Te₆Br₂Cl₂ (No. 2) / r2SCAN+D4 / net spin moment 0.0 μ_B/atom
BeV2F6 (P21) / r2SCAN+U / net spin moment 0.0 μ_B/atom
LaCr2Si2C (P4/mmm) / DFT-r2SCAN / mass density 5.74 g/cc / formation energy ΔE_cp relative to the most competing phases 26 meV/atom / cohesive energy per atom 5.06 eV/atom / DOS at E_F 0.45 per eV per atom
BaSrGaTaO₆ (No. 216) / DFT-r2SCAN / V/N 13 Å³/atom
Na₂LiAlP₂ (No. 115) / DFT-r2SCAN / mass density 2.13 g/cc / formation energy ΔE_cp relative to the most competing phases 40 meV/atom / cohesive energy per atom 3.09 eV/atom
YRhIrSi2 (P4/nmm) / DFT-r2SCAN / V/N 16 Å³/atom
CsK₂FeO₄ (No. 42) / r2SCAN+U / mass density 3.56 g/cc
UTi₄C₂N₃ (No. 166) / DFT-r2SCAN / V/N 11 Å³/atom
EuCdSi (P-62m) / DFT-r2SCAN / largest site-resolved magnetic moment 6.78 μB / magnetization 1.16 T / absolute DOS spin polarization at E_F 67 % / energy by which FM order is favored over the best competing order 6 meV per magnetic atom
YAu8In (Pm) / DFT-PBE / net spin moment 0.0 μ_B/atom
CrWOF₄ (No. 2) / r2SCAN+U / largest site-resolved magnetic moment 2.37 μB / magnetization 0.00 T / energy by which FM order is favored over the best competing order -173 meV per magnetic atom
RbNaZrF6 (P4/nmm) / DFT-r2SCAN / mass density 3.25 g/cc / formation energy ΔE_cp relative to the most competing phases 15 meV/atom / cohesive energy per atom 5.07 eV/atom